Calculated properties

- MgAg3F6 in P21/c: r2SCAN bulk modulus B0 73 GPa
- ordered Ba0.5Sr0.5ZrO3 in Cmmm: r2SCAN bulk modulus B0 157 GPa